DFT results

* Rb2Te (No. 194): LDA mean atomic volume 38.1 Å³/atom
* In2AlP2As (No. 156): GFN1-xTB (tight binding) mean atomic volume 24.6 Å³/atom